Computed values

r2SCAN on r2SCAN+rVV10 geometries run on hydroxylated monoclinic ZrO2(-111), with 4.5 bridging OH per nm², surface Zr atom (bonded to 6 O, and to N of the adsorbate; 1.5 Å below the adsorbate-free surface's top heavy atom; one of 2 alike) beside intact adsorbed HfCp(NMe2)3, coverage 0.75 per nm² (remark: partly dissociated, with a bond stretched by over 18%; at best metastable, as a reacted form is lower; a bond of the surface opens; less sure, as electrons probably drifted into a level that the hole pulls down) finished: Bader charge of Zr with the core hole (hole charge included) = 2.66 e
r2SCAN on r2SCAN+rVV10 geometries run on AlN(0001), with three F for every four top Al atoms, Zr atom (bonded to 4 Cl, and to 2 F of the surface) of intact adsorbed ZrCl4, coverage 1.00 per nm² (remark: the slab has an unscreened polarization field; a bond of the surface opens) finished: Q_Bader of Zr (ground state) = 2.51 e, Bader charge of Zr with the core hole (hole charge included) = 2.46 e, ΔN_Bader of the adsorbate (core-hole state minus ground state, overestimates charge transfer) = 0.22